Simulation summary

Formula, Symmetry, System, Method, Remark, Result
Sc₄PS₂, Cmcm, -, DFT-r2SCAN, -, average DOS within approximately ±0.4 eV of the Fermi level 0.562 states/eV per atom
ScBi₂AlO₆, P2₁/c, "(010) surface plane, 5.6 Å thick film", DFT-PBEsol, -, surface energy γ 0.86 J m-2
Hf₃TiS₄Se₄, Cm, "sheet, 1L", MVS, -, ionisation energy 6.33 eV
Rh2NiSn, Fm-3m, "Fe substituting for Ni, 1 in 8", DFT-r2SCAN, -, largest atomic spin magnetic moment 3.485 μ_B
ScTaFe₄, F4̄3m, "neutral Sc vacancy, relative to the pure elements, supercell of 24 atoms", DFT-HSE06, doubtful: it includes the strain energy of another functional's geometry, E_f 4.05 eV
L12 TiIr3, Pm-3m, "W substituting for Ti, 1 in 8", DFT-r2SCAN, -, average DOS within approximately ±0.4 eV of the Fermi level 0.621 states/eV per atom
Sr₃Sn₅, Cmcm, -, HISS, -, average DOS within approximately ±0.4 eV of the Fermi level 0.340 states/eV per atom
Ti₂V₂GeSi, P4mm, "Mo replacing vanadium, substituted fraction x = 1/8", DFT-r2SCAN, -, unit cell dimension c 6.996 Å; average nearest-neighbor distance at the 8-coordinate dopant site 2.570 Å; atomic volume change ΔΩ/Ω_0 0.673 %
Ba₃SrNb₂O₉, P3̄m1, "C replacing O (6-fold site), substituted fraction x = 1/18", MACE-MPA-0+D3(BJ) (machine-learned potential), -, substitution energy E_sub 7.53 eV
In₂Ga₂BAs₅, I4̄m2, "Bi replacing As (next to 4 Ga), substituted fraction x = 1/25", DFT-HSE06, -, theoretical width of the largest electronic gap close to E_F 0.470 eV; theoretical E_gap (HOMO-LUMO) 0.470 eV
Hf₂Zr₂N₃, P1̄, "S replacing N (next to 2 Hf and 4 Zr), substituted fraction x = 1/12", DFT-PBEsol, -, substitution energy E_sub 2.11 eV
AgZnGaSe3, Cm, -, OFR2, doubtful: it includes the strain energy of another functional's geometry, ΔH_f -0.54 eV/atom
InGa3Sb4, Pmm2, -, DFT-r2SCAN, -, theoretical E_gap (HOMO-LUMO) 0.184 eV
La₆In₂C, Fm3̄m, "Cd replacing In, substituted fraction x = 1/8", DFT-HSE06, "doubtful: the cells may differ in a second way, such as a distortion that only some of them made, so their differences needn't come from the stated change", substitution energy E_sub 0.85 eV
Ga₅AlN₃P₃, Cm, "neutral Ga vacancy (next to 1 N), relative to the pure elements, supercell of 36 atoms", DFT-PBEsol, -, E_f 3.06 eV
VCu₂, P6/mmm, "(101̄0) surface plane, 17.9 Å thick film", WC, doubtful: it includes the strain energy of another functional's geometry, surface energy γ 2.63 J m-2
ZnGaAlSe₃Te, P1, "neutral antisite Al on the Zn sublattice, relative to the pure elements, supercell of 35 atoms", MACE-MPA-0 (machine-learned potential), -, E_f -0.06 eV
V3Te2, I4/mmm, "Se substituting for Te, 1 in 10", rVV10, -, average DOS within approximately ±0.4 eV of the Fermi level 0.768 states/eV per atom
MoCu₄, I4/mmm, "(110) surface plane, 7.2 Å thick film", DFT (LDA), -, work function 4.43 eV
Na₂ScSbS₄, P2/m, -, PET-OMat-S+D3(BJ) (machine-learned potential), -, ΔH_f -1.34 eV/atom
Pd₂₀Zn₃Cd, I4/mmm, -, DFT-r2SCAN, -, cell volume per atom 14.9 Å^3/atom
SnGe₃C₂, P3m1, -, v2-sregTM, -, average DOS within approximately ±0.4 eV of the Fermi level 0.153 states/eV per atom
VMo₄Ge₃, I4/mcm, "(101) surface plane, 8.7 Å thick film", DFT-HSE06, doubtful: it includes the strain energy of another functional's geometry, surface energy γ 2.01 J m-2
Zr₄WZn₃, P4/mmm, "(110) surface plane, 4.7 Å thick film", DFT-r2SCAN, -, work function 4.01 eV